Calculated properties

crystal  system  method  remark  absolute zinc-67 quadrupolar coupling C_Q averaged over all zinc atoms [MHz]  mean zinc-67 quadrupolar coupling magnitude C_Q for the 18 atoms with 4 oxygen nearest neighbours [MHz]  mean zinc-67 quadrupolar coupling magnitude C_Q for the 6 atoms with 5 oxygen nearest neighbours [MHz]
amorphous phase of InGaZnO4 (3 K/ps quench)  24 Zn atoms, defect-free, quenched sample 1  r2SCAN with semicore states  such values missed their lab check; a learned potential made the glass  21.8  22.7  18.8